Simulation summary

| compound | symmetry | case | functional | remark | result |
|---|---|---|---|---|---|
| NaMnCl3 | R-3 | (10-11) surface, 5.4 Å film | GGA-PBEsol | - | conduction band minimum below the vacuum level 3.36 eV |
| NdCrO4 | I41/amd | - | PBEsol+U | - | magnetic moment 0.67 μB/atom |
| InTi$_2$W | P4/mmm | neutral indium vacancy (VIn), 32-atom supercell, referenced to the pure elements | HSE | doubtful: it includes the strain energy of another functional's geometry | ΔE$_f$ 2.88 eV |
| HfTiMoSi6 | P2 | Sc substituting for Ti, 1 in 4 | optPBE-vdW | doubtful: it includes the strain energy of another functional's geometry | energy of substitution 0.48 eV |
| BeCl$_3$Cs | C2/m | selenium dopant on a chlorine site (SeCl) (3-fold site), site fraction 1/18 | r²SCAN | - | energy of substitution 2.81 eV |
| BeMg3S4 | I-42m | - | GGA-PBEsol | - | harmonic mean of the directional hole effective masses 0.627 mₑ |
| C$_6$In$_3$Tl$_5$ | Pm | - | r²SCAN | - | average bond length from Tl to its 3 closest atoms 2.387 Å |
| KNCO | R3m | (11-20) surface, 8.3 Å film | HISS | - | calculated band-gap energy 6.19 eV |